First-principles data

With PBEsol, we obtain for the (110) surface of MgScZnIn (F-43m) (16.8 Å film) an average DOS within approximately ±0.2 eV of the Fermi level of 0.438 states/eV per atom.
With r2SCAN+SOC, we obtain for BaAuAl2Ge (#107) an average DOS within approximately ±0.2 eV of the Fermi level of 0.274 states/eV per atom.